With r²SCAN, we obtain for the (102) surface of ZrCuSiAs-type LaZnAsO [P4/nmm] a surface energy of 0.67 J/m².
With r²SCAN, we obtain for the (221) facet of coldwellite (Pd3Ag2S) a surface energy of 0.96 J/m².
Calculations on the (0001) facet of MoPd3 [R-3m, rhombohedral] with r²SCAN yield a surface energy of 1.39 J/m².
With r²SCAN, we obtain for the (100) facet of tantalum tetratelluride (TaTe4) [P4/mcc, tetragonal] a surface energy of 0.11 J/m².
Calculations on the (11-20) facet of Y7Ag3 [P6_3mc, hexagonal] with r²SCAN yield a surface energy of 1.03 J/m².
Calculations on the (21-30) facet of Hf6CoBi2 [P-62m, hexagonal] (ISPIN = 1) with r²SCAN yield a surface energy of 1.46 J/m².
Calculations on the (0001) facet of Mg2Ga2SeS4 [P3m1, trigonal] with r²SCAN+rVV10 yield a surface energy of 0.13 J/m².
Calculations on the (110) facet of Mg3Al2 [P4_132, cubic] with r²SCAN yield a surface energy of 0.81 J/m².
Calculations on the (110) facet of Sr2La2O5 [Cmce, orthorhombic] with r²SCAN (remark: may be polar) yield a surface energy of 1.16 J/m².
Calculations on the (013) facet of ZrTiMo [Imma, orthorhombic] with r²SCAN yield a surface energy of 2.20 J/m².
With r²SCAN, we obtain for the (310) facet of Y2MgCu2 [P4/mbm, tetragonal] a surface energy of 1.19 J/m².
Calculations on the (131) facet of Sc6O5 [C2/m, monoclinic] with r²SCAN yield a surface energy of 1.07 J/m².
With r²SCAN, we obtain for the (110) facet of Sc2CoIr5B2 [P4/mbm, tetragonal] (differently terminated) a surface energy of 2.46 J/m².
Calculations on the (331) facet of zirconium dodecaboride (ZrB12) [Fm-3m, cubic] with r²SCAN yield a surface energy of 2.87 J/m².
Calculations on the (210) surface of NbNiSi [Pnma] (no spin) with r²SCAN yield a surface energy of 2.35 J/m².
Calculations on the (03-4) facet of Mn3Fe9Co [P1, triclinic] with r²SCAN yield a surface energy of 2.35 J/m².
With r²SCAN, we obtain for the (010) facet of Hf7IrO16 [P1, triclinic] (remark: may be polar) a surface energy of 1.41 J/m².
Calculations on the (210) facet of CaSnN2 [Pna2_1, orthorhombic] with r²SCAN+rVV10 yield a surface energy of 1.54 J/m².
With PBEsol, we obtain for the (211) facet of rhenium monosilicide (ReSi) [P2_13, cubic] a surface energy of 2.82 J/m².
Calculations on the (010) surface of ScInS3 [Cmc21] with r²SCAN+rVV10 yield a surface energy of 0.15 J/m².
With r²SCAN, we obtain for the (010) facet of Hf2AgN [Cmcm, orthorhombic] a surface energy of 1.55 J/m².
With r²SCAN+rVV10, we obtain for the (11-21) facet of CaCd4Te5 [P3m1, trigonal] a surface energy of 0.36 J/m².
Calculations on the (013) surface of MoCoB [Pnma] (no spin) with r²SCAN yield a surface energy of 3.53 J/m².
With r²SCAN, we obtain for the (110) facet of orthorhombic silver thiogallate a surface energy of 0.46 J/m².
With r²SCAN, we obtain for the (101) surface of Th2Ge [I4/mcm] a surface energy of 1.36 J/m².
With r²SCAN, we obtain for the (30-31) facet of CaCu5-type YCu5 a surface energy of 1.57 J/m².
Calculations on the (11-20) facet of rhombohedral germanium monotelluride with r²SCAN+rVV10 yield a surface energy of 0.47 J/m².
Calculations on the (331) surface of PbPo [Fm-3m] with r²SCAN+rVV10 yield a surface energy of 0.45 J/m².
With r²SCAN+rVV10, we obtain for the (100) facet of BiScO4 [P2/c, monoclinic] a surface energy of 1.34 J/m².
With r²SCAN, we obtain for the (102) facet of V20RuSi4C7 [Cmm2, orthorhombic] a surface energy of 2.63 J/m².
Calculations on the (100) facet of SrCa2Ti2O7 [I4/mmm, tetragonal] with r²SCAN yield a surface energy of 1.12 J/m².
Calculations on the (110) surface of Bi4Si3O12 [I-43d] with r²SCAN yield a surface energy of 0.85 J/m².